Computed values

[HSE12+SOC] tetragonal VMn2 (space group I4/mmm): calculated electronic band gap = 0.00 eV
[r2SCAN] orthorhombic Pt3Au6ZnHg2 (space group Cmm2): maximum distance from Hg to its first-shell neighbors = 3.024 Å
[PBEsol] tetragonal YSc2Ni3 (space group P4/mmm): min. optical phonon freq. at Γ (imag. as negative) = 83.58 cm^-1, phonon-limited in-plane resistivity ρ_ab at 300 K = 11.55 uOhm cm, c-axis electron-phonon resistivity at 300 K = 15.31 uOhm cm, electron-phonon interaction constant lambda = 0.332, electron mean free path at 300 K = 6.797 nm
[HSE06+BSE] cubic Mg6HfO8 (space group Fm-3m), on the lattice of Mg6GeO8: binding energy E_bind of the lowest momentum-direct exciton = 1.138 eV, optical gap (lowest bright exciton) = 5.799 eV, refractive index at λ = 589 nm from the Bethe–Salpeter equation = 1.851
[HSE06] tetragonal Ti3Zn2Ga (space group P4/mmm), -1.5% biaxial strain in the (001) plane: DOS within ~0.2 eV of E_F = 0.684 states/eV per atom, ΔE vs. the undeformed cell = 4.129 meV per atom, mean in-plane stress (negative in compression) = -3.031 GPa
[PET-OMat-S (machine-learned potential)] Pb3GeSn2 (space group P3m1): formation energy per atom = 0.19 eV/atom
[PET-OMat-S+D3(BJ) (machine-learned potential)] HfTiO4 (space group I41md), +3.6% uniaxial strain along [001]: min. optical phonon freq. at Γ (imag. as negative) = -51.76 cm^-1
[PET-OMAD-S (machine-learned potential)] rhombohedral Ga4P3Bi (space group R3m): K_0 = 66 GPa
[r2SCAN] trigonal Hg3SnS2Te2 (space group P3m1), at 6 GPa (remark: without LO-TO splitting): highest phonon wavenumber at q = 0 (without LO–TO splitting) = 268 cm^-1
[r2SCAN] rhombohedral Si4As7N (space group R3): a = 8.296 Å, unit cell dimension c = 10.25 Å, crystal density = 5.308 g cm⁻³, average nearest-neighbor distance = 2.240 Å
[HSE06] triclinic CuAgZnSiSTe3 (space group P1), -0.8% biaxial strain in the (001) plane: min. optical phonon freq. at Γ (imag. as negative) = 47.07 cm^-1
[PET-OMat-S (machine-learned potential)] cubic Hf2RuCu (space group Fm-3m): min. optical phonon freq. at Γ (imag. as negative) = 101.7 cm^-1
[PBEsol] hexagonal Sc2AsTe (space group P6_3/mmc): volume = 22.0 Å3/atom
[r2SCAN] cubic TiTaW2 (space group F-43m): C44 = 76.52 GPa, VRH Poisson's ratio = 0.348, polycrystalline longitudinal elastic wave velocity v_l = 4.721 km s⁻¹, polycrystalline transverse sound velocity = 2.277 km s⁻¹, Debye temperature from elastic constants = 299.8 K
[r2SCAN] cubic NbPtAg4 (space group F-43m): DOS within ~0.2 eV of E_F = 0.675 states/eV per atom
[HSE06] orthorhombic ZrRuAl2 (space group Cmcm) (remark: doubtful: it includes the strain energy of another functional's geometry): formation energy per atom = -0.64 eV/atom